Simulation summary

Formula & Symmetry & Theory & Result \\
\hline
Cs₂LiGaP₂ & Ibam & HSE06 & calculated energy gap 2.05 eV \\
γ-Y₂Si₂O₇ & - & r2SCAN & electron effective mass along a direction 18° from [100] 0.53 m_e; me* along b 0.57 m_e; conduction-band effective mass at 18° from the normal to the (001) plane 0.58 m_e \\
Hf₂W₂C₃ & C2/m & r2SCAN & shortest W–C bond length 2.06 Å; shortest Hf–C bond length 2.25 Å \\
Pt5Zn2Sn & Pbam & r2SCAN & mean interband ε″ (800–2500 nm) 50 \\
PdSBrCl & P-1 & r²SCAN+rVV10 & shortest S–Br bond length 2.22 Å; shortest Pd–S bond length 2.27 Å; shortest Pd–Cl bond length 2.40 Å \\
Sc2Co3Pd & P63/mmc & r2SCAN & unscreened Drude plasma frequency ħω_p 3.12 eV; lowest plasmon frequency 9.42 eV; localized surface plasmon resonance quality factor −ε1/ε2 at 633 nm 0.14; solar absorptance αs (opaque) 39 %; fraction of daylight transmitted by a 10-nm-thick film 21 %; width of the photon-energy range with hyperbolic dispersion 0.00 eV \\
Fr₂CeCuCl₆ & Fm3̄m & r²SCAN+U shifted to the HSE06 gap & direct absorption edge (α = 10 μm⁻¹) 4.08 eV; α_dir(589 nm) 0.00 per μm; maximum theoretical PV efficiency for a 0.5-micrometer-thick absorber (direct absorption only) 0.0 % \\
CuIn4SbS8 & R3m & r2SCAN & average Bader charge of Cu 0.60 e; average Bader charge of In 1.43 e; average Bader charge of Sb 1.31 e; average Bader charge of S -0.95 e \\